DFT results

Crystal  Space group  Theory  Calculated band gap [eV]
PtRb₂Br₅  I4/mmm, tetragonal  HSEsol  1.02